Task: estimate the PBEsol result for the band of the umbrella of CH3 bonded to C (2 modes per cell) at the reacting site after the step O-HfCl3* + iPrOH → O-HfCl2(OiPr)* + HCl (earlier: HfCl4 binds at O-H and loses Cl as HCl) on OH-terminated α-cristobalite SiO2(101) with 4.9 single Si-OH groups per nm² (lateral cell size 1.6 nm²) (remark: such values missed their lab check in r2SCAN+rVV10; another conformer than in r2SCAN+rVV10; the product may have lower forms).
Answer: harmonic wavenumber (intensity-weighted mean) 1331 cm-1